Simulation summary

Compound  Space group  Theory  DD-r²SCANH direct–fundamental gap difference E_g,dir − E_g [eV]
AgTaO3 (silver tantalate)  R-3c  DD-r2SCANH with spin-orbit coupling  0.02
sodium aluminum antimonide Na3AlSb2  Ibam  DD-r2SCANH with spin-orbit coupling  0.38